Er$_2$Ta$_3$Ir$_{15}$ (P4/mmm, tetragonal), species: O2 by r2SCAN meta-GGA => energy given off on taking up O2 9.55 eV per molecule, mass that the first step takes up as O2 1.3 %